Simulation summary

formula & case & theory & remark & result \\
\hline
amorphous indium-gallium oxide (1:2 In:Ga) & Ga atom (bonded to 5 O; 3.68 Å from the defect) at interstitial H (charge -1; as a hydroxyl; nearest metals Ga at 2.4 Å, Ga at 2.5 Å, Ga at 2.5 Å, In at 2.9 Å and Ga at 3.2 Å) & DFT-r2SCAN & such values missed their lab check; a learned potential made the glass; metals trap two of the electrons, and in HSE06 such forms are almost never as stable as charge +1; the sign means little, as η is near 1 & quadrupole coupling C_Q of ⁷¹Ga -14.4 MHz; field-gradient asymmetry η 0.95 \\
cubic diamond (C) & complex of a substitutional O atom and a substitutional B atom, charge 0, spin 1/2, about Cs symmetry, nucleus: C with 4 C at 1.48 to 1.55 Å, 1.48 Å from the atom with the most spin & r2SCAN on HSE06 geometries & - & net spin on the atom (in its Voronoi cell) -0.008 electrons \\
zinc-blende SiGe & complex of O in an interstitial position and a P substitutional on Ge, an ordered alloy, charge 0, spin 1/2, about Cs symmetry, nucleus: Si with 1 P at 2.31 Å and 3 Ge at 2.39 to 2.41 Å, 2.31 Å from the atom with the most spin & PBEsol on HSE06 geometries & this charge is never the stable one; probably depends on the cell's size; sensitive to the k-mesh; the isotropic part lacks core polarization & isotropic ²⁹Si hyperfine coupling a -17.8 MHz; axial ²⁹Si hyperfine coupling b (A∥ = a + 2b) -2.50 MHz \\
wet-chemical oxidation of the Ge-Ge bond in the germanium model cluster GeH2(GeH3)-GeH3 by aqueous peracetic acid containing HF & 3 additional explicit water molecules, 1 M preassociated etchant, single-step oxidation & LC-ωPBE-D3(BJ)/SMD//B3LYP-D4 & this method missed its lab check & Gibbs energy of the reactant complex relative to the separated reactants (25 °C) 17.4 kJ/mol \\
non-crystalline In–Ga–Zn oxide with [In]:[Ga]:[Zn] = 1:1:2 & Zn atom (bonded to 4 O; 2.85 Å from the defect) at an O vacancy holding one H (charge -1; as H on metal; the missing O was bonded to 1 In and 3 Zn; nearest metals Zn at 1.7 Å, In at 1.8 Å, Zn at 2.2 Å, Zn at 2.5 Å and Zn at 3.5 Å) & LAK on r2SCAN geometries & such values missed their lab check; a learned potential made the glass; it may ionize in a larger cell; metals trap two of the electrons, and in HSE06 such forms are almost never as stable as charge +1 & quadrupole coupling C_Q of ⁶⁷Zn 26.8 MHz \\
amorphous indium-gallium oxide (3:1 In:Ga) & O atom (bonded to 2 In and 1 Ga; 3.99 Å from the defect) at interstitial H (charge -1; as a hydroxyl; nearest metals In at 2.5 Å, Ga at 2.7 Å, In at 2.8 Å, In at 2.8 Å and In at 3.1 Å) & LAK on r2SCAN geometries & such values missed their lab check; a learned potential made the glass; metals trap two of the electrons, and in HSE06 such forms are almost never as stable as charge +1 & quadrupole coupling C_Q of ¹⁷O 3.96 MHz \\
a bilayer of HfSSe (S-Hf-Se from the bottom) in AbC CbA stacking & sites lettered from the bottom, anions in capitals & rev-vdW-DF2 & not checked against measurements & electrostatic potential step (vacuum above minus below) -74.9 mV \\
dissociation of adsorbed Al(C2H5) into adsorbed Al and adsorbed C2H5 on Al-terminated NiAl(100) & - & rev-vdW-DF2 & the barrier may be too low, as DFT didn't follow the whole path & Al-C distance in the transition state (breaking bond) 2.70 Å; magnitude of the transition state's imaginary frequency (rigid slab) 8 cm-1; net Bader charge on the adsorbate in the transition state -0.67 e; zero-point correction to the forward barrier -0.05 eV \\
gas-phase protolysis Ti(N(CH3)2)3Cp + N2H4 → Ti(N(CH3)2)2(NH2NH)Cp + HN(CH3)2 & - & ωB97X-D3(BJ) & - & activation entropy at 298 K and 1 bar (from separated reactants, singlet path) -218.6 J/(mol K); zero-point contribution to the activation enthalpy (from separated reactants, singlet path) 2.8 kJ/mol \\
the gas-phase dissociative electron attachment e⁻ + MoCl5(OSiMe3) → MoCl5⁻ + OSiMe3 & - & ωB97M-V//ωB97X-D3(BJ) & not checked against measurements; far from the other functionals & thermochemical threshold energy at 0 K -2.09 eV \\
pristine Rh(111) & ordered monolayer of the thiol C10H5F17S (R-SH → RS* + ½ H2, R = 1H,1H,2H,2H-perfluorodecyl), molecular coverage 3.22 nm⁻², 2 per periodic cell & r2SCAN+rVV10 on rev-vdW-DF2 geometries & this kind of calculation missed its lab check; such changes were mostly too negative & change in work function on coating -0.06 eV \\
protonolysis reaction Ta(CH3)Cl4(g) + HCl(g) → TaCl5(g) + CH4(g) & - & r2SCAN-D4//ωB97X-D3(BJ) & the same calculation in ωB97M-V missed its lab check on activation energies & activation enthalpy at 298 K (from separated reactants, singlet path) 13.7 kJ/mol \\